clean β-Ga2O3(010) slab, surface Ga atom (bonded to 3 O, and to N of the adsorbate; 0.2 Å below the adsorbate-free surface's top heavy atom; one of 3 alike) beside intact adsorbed HfCp(NMe2)3, coverage 0.73 per nm² | r2SCAN+rVV10 (remark: the surface is metastable, as it has a lower form; partly dissociated, with a bond stretched by over 18%; a bond of the surface opens) | shortest bond length Ga-O 1.79 Å | longest bond length Ga-O 1.94 Å | bond length Ga-N (to the adsorbate) 1.98 Å